Computed values

GFN1-xTB (tight binding) gives 2H-WSe2 (P63/mmc) (+2.25% biaxial strain in the (0001) plane, other dimensions held) a lowest zone-centre optic mode frequency (negative when imaginary) of 20.08 cm-1.
PET-OMat-S (machine-learned potential) gives CuNiO$_2$ (#12) ((001)-plane biaxial strain: +0.5%) a lowest zone-centre optic mode frequency (negative when imaginary) of 146.1 cm-1.
r²SCAN predicts that In$_3$Ga$_2$P$_4$As (#44) ((001)-plane biaxial strain: -0.5%) has a lowest zone-centre optic mode frequency (negative when imaginary) of 52.33 cm-1.
SevenNet-0 (machine-learned potential) gives NbNi$_4$Ga (#12) ((010)-plane biaxial strain: +1%) a lowest zone-centre optic mode frequency (negative when imaginary) of 90.91 cm-1.
HSE gives Ag$_2$CO$_3$ (#11) ((010)-plane biaxial strain: +0.75%) a lowest zone-centre optic mode frequency (negative when imaginary) of 17.01 cm-1.
r²SCAN predicts that BaYSb (#129) has a lowest zone-centre optic mode frequency (negative when imaginary) of 53.17 cm-1.
PET-MAD-S 1.6 (machine-learned potential) predicts that SrMgPtGe$_2$ (#119) ((001)-plane biaxial strain: +0.75%) has a lowest zone-centre optic mode frequency (negative when imaginary) of 59.30 cm-1.
BEEF-vdW predicts that AuGaS2 (I-42d) (on the lattice of AgGaS2) has a lowest zone-centre optic mode frequency (negative when imaginary) of -52.48 cm-1.